First-principles data

When U3CdTl4O12 (space group Im-3m, #229) is calculated with r2SCAN + spin-orbit coupling, the spin-orbit split-off energy is 0.087 eV, the hole-band spin splitting is 0.00 meV, the VB spin-splitting coefficient α is 0.00 eV Å, the SOC-induced conduction-band spin splitting is 0.00 meV and the linear spin-splitting coefficient of the conduction band is 0.00 eV Å.
We ran r2SCAN + spin-orbit coupling on KTaO3 (space group Pm-3m) and found that its spin-orbit split-off energy is 0.018 eV, its hole-band spin splitting is 0.00 meV, its VB spin-splitting coefficient α is 0.00 eV Å, its conduction-band spin-orbit splitting ΔSO is 0.44 eV and its SOC-induced conduction-band spin splitting is 0.00 meV.